PBEsol gives tetragonal Cr-Co-Ir compound CrCoIr2 (P4/mmm, tetragonal) (remark: doubtful: the cell and its end members may not have kept one structure) a mixing energy relative to CrIr3 and CrCo3 in the Pm-3m structure of -11.04 meV/atom.

BLYP gives tetragonal Cr-Co-Ir compound Cr2Co5Ir (I4/mmm, tetragonal) (remark: doubtful: it includes the strain energy of another functional's geometry) a mixing energy relative to CrIr3 and CrCo3 in the Pm-3m structure of 18.71 meV/atom.